Calculated properties

At the PBEsol+D3(BJ)+SOC level, Si4GeC3 in P-43m (ε_biax = +1.6% in the (001) plane) shows a DOS within ~0.2 eV of EF of 0.133 states/eV per atom.